ScCuGa (C2/m); DFT (r2SCAN); single-crystal elastic constant C46 14.3 GPa
Ag₄SbSe₅ (I4/m, #87); DFT (r2SCAN); L* 67; redness (a*) -5; CIELAB b* 2; C* (CIELAB color) 5
Nb₃AsS₃ (P6₃/m, #176); DFT (r2SCAN); average interband ε₂ between 800 and 2500 nm 18
Sr₂CeUO₆ (P2₁/c, #14); r²SCAN+U; mean net atomic charge of Sr from Bader analysis 1.61 e; mean net atomic charge of Ce from Bader analysis 2.10 e; mean net atomic charge of U from Bader analysis 2.77 e; mean net atomic charge of O from Bader analysis -1.35 e
La₄GeP₂Se (P2/m, #10); r²SCAN+rVV10; calculated bandgap energy 0.00 eV
BaPt (P6₃/mmc, #194); DFT (r2SCAN); imaginary part of the dielectric constant due to interband transitions at 0.5 eV 52; imaginary part of the dielectric constant due to interband transitions at 0.75 eV 31; imaginary part of the dielectric constant due to interband transitions at 1 eV 10; imaginary part of the dielectric constant due to interband transitions at 1.25 eV 8.2; imaginary part of the dielectric constant due to interband transitions at 1.5 eV 7.8; imaginary part of the dielectric constant due to interband transitions at 2 eV 6.9
Ba₂NdSbO₆ (R3̄, #148); GW (G0W0 from r²SCAN) (remark: 4f levels left out); calculated bandgap energy 6.33 eV
RbBe₂AlF₈ (R3̄m, #166); DFT (r2SCAN); rubidium electric field gradient (Vzz) 7.55 ×10²¹ V/m²; EFG asymmetry parameter η at the Rb site 0.00; modulus of the rubidium nuclear quadrupole coupling e²Qq/h 24.4 MHz; max. NQR freq. (Rb) 12.2 MHz; beryllium electric field gradient (Vzz) -0.46 ×10²¹ V/m²; EFG asymmetry parameter η at the Be site 0.00